We ran PBEsol+D3(BJ) on RbSrCl₃ [P4/mbm] and found that its enthalpy of formation is -2.60 eV per atom.